Q: What does r2SCAN+rVV10 on rev-vdW-DF2 geometries give for an ordered monolayer of the phosphonic acid C12H27O3P (R-PO(OH)2 → RPO3H* + ½ H2, R = dodecyl) on bare (110)-oriented niobium surface (2-molecule cell, 5.21 molecules/nm²) (remark: this kind of calculation missed its lab check; such changes were mostly too negative)?
A: The overlayer-induced change in work function ΔW is -2.58 eV.

Task: estimate the optB88-vdW on rev-vdW-DF2 geometries result for an ordered monolayer of the phosphonic acid C8H19O3P (R-PO(OH)2 → RPO3H* + ½ H2, R = octyl) on bare (110)-oriented copper surface (2-molecule cell, 4.46 molecules/nm²) (remark: this kind of calculation missed its lab check; such changes were mostly too negative; noisy by about 0.05 eV; a thicker slab binds a little more weakly).
Answer: overlayer-induced change in work function ΔW -0.41 eV

Task: estimate the BEEF-vdW on rev-vdW-DF2 geometries result for an ordered monolayer of the alcohol C8H18O (R-OH → RO* + ½ H2, R = octyl) on bare (111)-oriented aluminum surface (2-molecule cell, 4.15 molecules/nm²) (remark: this kind of calculation missed its lab check; such changes were mostly too negative; a thicker slab binds a little more weakly).
Answer: overlayer-induced change in work function ΔW -1.46 eV

Q: What does rev-vdW-DF2 give for an ordered monolayer of the phosphonic acid C12H24F3O3P (R-PO(OH)2 → RPO3H* + ½ H2, R = 12,12,12-trifluorododecyl) on bare (111)-oriented silver surface (1-molecule cell, 4.63 molecules/nm²) (remark: this kind of calculation missed its lab check; such changes were mostly too negative)?
A: The overlayer-induced change in work function ΔW is 0.77 eV.

Q: What does rev-vdW-DF2 give for an ordered monolayer of the carboxylic acid C12H25NO2 (R-COOH → RCOO* + H*, R = 11-aminoundecyl, H* on a surface anion) on bare m-HfO₂(001) surface (1-molecule cell, 3.79 molecules/nm²) (remark: this kind of calculation missed its lab check; such changes were mostly too negative; the surface may rebuild to a lower form; includes a rearrangement of the surface)?
A: The work function shift ΔΦ on coating (vacuum-level step, excluding band bending) is -2.79 eV.

Task: estimate the r2SCAN+rVV10 on rev-vdW-DF2 geometries result for an ordered monolayer of the amine C8H19N (R-NH2 → RNH2*, R = octyl) on clean rutile GeO₂(110) (2-molecule cell, 3.74 molecules/nm²) (remark: this kind of calculation missed its lab check; sensitive to the slab's thickness; such changes were mostly too negative).
Answer: work function shift ΔΦ on coating (vacuum-level step, excluding band bending) -3.31 eV

Task: estimate the rev-vdW-DF2 result for an ordered monolayer of the phosphonic acid C4H11O3P (R-PO(OH)2 → RPO3H* + H*, R = butyl, H* on a surface anion) on clean rutile TiO₂(110) (1-molecule cell, 2.61 molecules/nm²) (remark: this kind of calculation missed its lab check; sensitive to the slab's thickness; such changes were mostly too negative).
Answer: work function shift ΔΦ on coating (vacuum-level step, excluding band bending) -1.19 eV

Q: What does r2SCAN+rVV10 on rev-vdW-DF2 geometries give for an ordered monolayer of the aminosilane C10H17NSi (O-H* + R-SiMe2(NMe2) → O-SiMe2R* + HNMe2, R = phenyl) on Si(111), with one OH on each top Si atom (2-molecule cell, 2.23 molecules/nm²) (remark: this kind of calculation missed its lab check; such changes were mostly too negative)?
A: The work function shift ΔΦ on coating (vacuum-level step, excluding band bending) is -0.31 eV.

Q: What does BEEF-vdW on rev-vdW-DF2 geometries give for an ordered monolayer of the carboxylic acid C12H24O3 (R-COOH → RCOO* + ½ H2, R = 11-hydroxyundecyl) on uncoated NiAl(110) substrate (1-molecule cell, 4.33 molecules/nm²) (remark: this kind of calculation missed its lab check; such changes were mostly too negative)?
A: The overlayer-induced change in work function ΔW is -1.46 eV.

Task: estimate the r2SCAN+rVV10 on rev-vdW-DF2 geometries result for an ordered monolayer of the sulfonic acid C18H38O3S (R-SO3H → RSO3* + H*, R = octadecyl, H* on a surface anion) on uncoated MgO(100) substrate (1-molecule cell, 3.79 molecules/nm²) (remark: this kind of calculation missed its lab check; such changes were mostly too negative).
Answer: work function shift ΔΦ on coating (vacuum-level step, excluding band bending) 0.96 eV

Q: What does rev-vdW-DF2 give for an ordered monolayer of the carboxylic acid C7HF5O2 (R-COOH → RCOO* + H*, R = pentafluorophenyl, H* on a surface anion) on bare ZnO(101̄0) in the wurtzite structure (1-molecule cell, 2.98 molecules/nm²) (remark: this kind of calculation missed its lab check; such changes were mostly too negative)?
A: The work function shift ΔΦ on coating (vacuum-level step, excluding band bending) is 0.06 eV.

Q: What does rev-vdW-DF2 give for an ordered monolayer of the alcohol C12H26O (R-OH → RO* + H*, R = dodecyl, H* on a surface anion) on clean β-Ga₂O₃ (010) surface (1-molecule cell, 1.46 molecules/nm²) (remark: this kind of calculation missed its lab check; such changes were mostly too negative; includes a rearrangement of the surface)?
A: The work function shift ΔΦ on coating (vacuum-level step, excluding band bending) is -0.14 eV.